DFT results

r2SCAN meta-GGA run on Nb8O (Fmmm), (010) slab finished: surface formation energy = 2.39 J/m^2
r2SCAN meta-GGA run on ZrSn2 (Cmcm), (061) slab finished: surface formation energy = 0.98 J/m^2
r2SCAN meta-GGA run on Sr3W2O9 (C2/c), (001) slab finished: surface formation energy = 0.63 J/m^2
r2SCAN meta-GGA run on SrCa2N2 (P-3m1), (0001) slab finished: surface formation energy = 0.47 J/m^2
r2SCAN meta-GGA run on LuIr2Ge2 (P4/nmm), (100) slab finished: surface formation energy = 1.47 J/m^2
r2SCAN+rVV10 run on CoSn-type PtTl, (10-13) slab finished: surface formation energy = 0.97 J/m^2
r2SCAN meta-GGA run on MnRhB2 (P21/c), (210) slab finished: surface formation energy = 1.75 J/m^2
r2SCAN meta-GGA run on Sr2MnCu2N (Cmmm), (010) slab finished: surface formation energy = 0.83 J/m^2
r2SCAN+rVV10 run on cubic perovskite BaNbO3 (Pm-3m), (310) slab finished: surface formation energy = 1.70 J/m^2
r2SCAN meta-GGA run on BeInAlSiP4 (I-4), (110) slab (remark: may be polar) finished: surface formation energy = 1.06 J/m^2
r2SCAN meta-GGA run on Ca2Al6O11 (C2/m), (310) slab finished: surface formation energy = 1.29 J/m^2
r2SCAN meta-GGA run on double perovskite Sr2CaTeO6, (11-3) slab finished: surface formation energy = 1.38 J/m^2
r2SCAN+rVV10 run on Cd3TeSe2 (P3m1), (11-21) surface finished: surface formation energy = 0.48 J/m^2
r2SCAN meta-GGA run on Lu6MgPt7 (R-3), (4-3-11) surface finished: surface formation energy = 1.36 J/m^2
r2SCAN meta-GGA run on Th3Ni3Sb4 (I-43d), (110) surface, another cut, no spin (remark: may be polar) finished: surface formation energy = 1.47 J/m^2
r2SCAN+rVV10 run on LuCdAsSe (P63mc), (10-10) slab finished: surface formation energy = 0.66 J/m^2
r2SCAN meta-GGA run on Ta3Co3GaSiAs (P212121), (121) slab, no spin finished: surface formation energy = 2.42 J/m^2
r2SCAN meta-GGA run on CoNi2CuGa6 (P3m1), (01-13) slab, no spin finished: surface formation energy = 1.42 J/m^2
r2SCAN meta-GGA run on MgZrAs2 (R-3m), (10-14) slab finished: surface formation energy = 0.59 J/m^2
r2SCAN meta-GGA run on Ba5SrMg2Si4O16 (C2), (010) slab finished: surface formation energy = 1.00 J/m^2
r2SCAN meta-GGA run on WSi2P2 (P63/mmc), (10-11) surface finished: surface formation energy = 1.23 J/m^2
r2SCAN meta-GGA run on TaW2Mo2 (P4/nmm), (215) slab finished: surface formation energy = 3.46 J/m^2
r2SCAN meta-GGA run on Ir7PtBe2Ga6 (P4mm), (114) slab finished: surface formation energy = 1.60 J/m^2
r2SCAN meta-GGA run on B6AsP5 (P31m), (21-30) slab finished: surface formation energy = 1.60 J/m^2